When As2 Ni4 P1 Sb1 [Pmm2] (superlattice with 1/1 periodicity) is calculated with r2SCAN, the density of electronic states g(E) within roughly 0.4 eV on either side of the Fermi level is 0.498 states/eV per atom.